DFT results

Bi2Te3 (bismuth telluride) (space group R-3m, No. 166) by DFT-PBE -> calculated bandgap energy 0.26 eV [measured: band gap = 0.13 eV (trigonal)]
ZrSiO4 (zirconium silicate) (space group P21, No. 4) by DFT-PBE (remark: doubtful) -> hole effective mass (harmonic mean over directions) 3.796 m₀
Al4P3As (space group R3m, No. 160) by PET-MAD-S 1.6 (machine-learned potential) -> lowest zone-center optical phonon frequency (negative if imaginary) 71.45 cm-1
B1 cadmium telluride, under biaxial strain of +1% in the (001) plane, other dimensions fixed by DFT-PBE -> Fermi velocity averaged over the Fermi surface 4.789 10⁵ m/s, strain energy per atom 1.971 meV atom⁻¹, average in-plane stress (tensile positive) 1.038 GPa